Simulation summary

r2SCAN+rVV10 predicts that SnInS₂ (P4/mmm, No. 123) has a ΔE_f of -0.48 eV atom⁻¹.
HSE06 hybrid DFT predicts that PaLuO₄ (P4/mmm, No. 123) has a net magnetization of 0.00 μB per atom.
HSE06 hybrid DFT predicts that Hg₃Ca₃Sb₄ (I-43d, No. 220) has a theoretical smallest direct gap of 0.90 eV.
Boltzmann equation in r2SCAN predicts that half-Heusler ZrNiSn (F-43m) has a r2SCAN BTE coherent share of κ_lat at 300 K of 0.68 %, a max/min LTC anisotropy at 300 K (DFT-r2SCAN + BTE) of 1.00, a r2SCAN BTE phonon thermal conductivity κ_ph in the direction of poorest heat conduction at 300 K of 17.89 W m-1 K-1, a mean phonon Γ/ω at 300 K (r2SCAN BTE) of 0.53 % and an isotropic average of the lattice thermal conductivity at 300 K at the r2SCAN level of 17.89 W m-1 K-1. Measurements on it find a thermal conductivity of 10 W/(m K) (half-Heusler, lattice part, approximate).
r2SCAN, of the electrons alone, at long wavelengths gives coesite (SiO2) (C2/c) an optical birefringence of 0.004 and a n of 1.593. As measured, SiO2 (C2/c) has a size of the birefringence of 0.005 (coesite, at 589 nm) and a refractive index of 1.52 (moganite, at 589 nm, mean index).
phonons at Γ and the response to a field (r2SCAN) predicts that CuHgZnGaTe4 (I-4) (temperature: 900, bands: hse06, carriers: holes, doping: 19) has an AMSET input static dielectric constant ε_0 of 15.3 and a polar phonon effective energy ħω_eff of 15 meV.
r2SCAN+rVV10 predicts that the (001) face of (C₂H₆)(CH₄)(HCl)₂(PCl₂F) (P1, No. 1) (remark: perhaps lowered by a distortion) has a surface energy per unit area of 0.09 J/m^2.
G₀W₀@r2SCAN predicts that WTeSe (P-6m2, No. 187) (start: r²SCAN) has a minimum over k of E_c(k) − E_v(k) in r2SCAN-based G0W0 of 1.10 eV and a smallest vertical gap minus band gap by single-shot GW on r2SCAN orbitals of 0.07 eV.
r2SCAN meta-GGA gives Al₃O₇P (P31m, No. 157) a ΔE_f of -2.99 eV atom⁻¹.
HSE06 hybrid DFT predicts that KCaSiS3 (C2/m) has a theoretical smallest direct gap of 3.74 eV, a mass density of 2.15 g/cm³ and a ΔE vs. competing phases of 10 meV per atom.
r2SCAN meta-GGA predicts that Ir₃RhTi₃HfGeSb₃ (R3m, No. 160) has a ΔE_f of -0.88 eV atom⁻¹.
r2SCAN meta-GGA gives WC-type NbN(10-10) surface a surface energy per unit area of 2.88 J/m^2.
the Boltzmann equation for a metal (r2SCAN, scaled by Ziman's formula, with PBEsol's spin-orbit correction) gives TaNbZn4Ga2 (P4/mmm) (spin-orbit: if heavy) a r2SCAN Ziman electron-phonon resistivity at 77 K, SOC-corrected where applicable of 1.01 μΩ cm.
r2SCAN+rVV10 gives Au₂Ag₂SiSe₄ (C2, No. 5) a theoretical smallest direct gap of 1.32 eV.
r2SCAN+rVV10 gives Ag₃PSe₄ (Cm, No. 8) (ISPIN = 1) a ΔE_f of -0.13 eV atom⁻¹.
r2SCAN meta-GGA predicts that W₄Ta₅B₂(151) surface (Cmmm, No. 65) has a surface energy per unit area of 3.55 J/m^2.
r2SCAN+rVV10 predicts that the (110) surface of Re3H (Immm) has a surface energy per unit area of 1.82 J/m^2.
anisotropic Eliashberg theory in PBEsol gives Tc₂Mo₃Si₃ (I4/m, No. 87) a T_c (aniso. Eliashberg) of 15.3 K.
GGA-PBEsol predicts that Tc₂Zr₂C₃(31-1) surface (C2/m, No. 12) has a WF of 3.86 eV.
HSE06 hybrid DFT gives CuAlSi2P4 (I-4) a theoretical smallest direct gap of 1.66 eV, a mass density of 3.03 g/cm³ and a ΔE vs. competing phases of -11 meV per atom.
r2SCAN meta-GGA predicts that ZrNbC2 (P4/nmm) has an electrical resistivity at 300 K of 48.8 μΩ cm. Measurements on Zr0.5Nb0.5C (alloy, Fm-3m) find a resistivity of 68 μΩ cm (before irradiation).
r2SCAN+U gives DyMoO3 (Pnma) a mass density of 8.26 g/cm³ and a ΔE vs. competing phases of -30 meV per atom.
GGA-PBEsol gives Co₂PaY₂ (C2/c, No. 15) a theoretical band-gap energy of 0.00 eV.
r2SCAN meta-GGA predicts that TlS(210) surface (Fm-3m, No. 225) (remark: perhaps lowered by a distortion) has a surface energy per unit area of 0.18 J/m^2.